1. polar orthorhombic (Pca21) Hf0.5Zr0.5O2 with Sc on 12.5% of the cation sites and compensating vacancies on 3.12% of the O sites, (001) film at -2% biaxial strain, one quasi-random Hf14Zr14Sc4O62 cell, uniform polarization reversal through the tetragonal structure: DFT-r2SCAN (remark: not checked against measurements; the polar phase is strongly distorted) polarisation switching barrier 28.3 meV per formula unit, energy of the polarization-reversed state with respect to the starting state, for a fixed dopant arrangement 10.1 meV per formula unit, Psp (half the switching charge along c) 44.0 μC cm⁻²